Hf$_4$RhZr (P4/mmm), ε_[001] = +1%, uniaxial
functional: r2SCAN-L
density of electronic states g(E) within roughly 0.2 eV on either side of the Fermi level: 1.000 states/eV per atom
strain energy: 0.267 meV per atom
axial stress under uniaxial loading (tensile positive): 0.776 GPa

rutile O$_2$V
functional: BEEF-vdW
density of electronic states g(E) within roughly 0.2 eV on either side of the Fermi level: 0.538 states/eV per atom
spin polarisation in the vicinity of the Fermi level: 99.54 %
highest spin magnetic moment among all atomic sites: 1.074 μB
relative energy (fluorite-type polymorph taken as zero): -332.5 meV per atom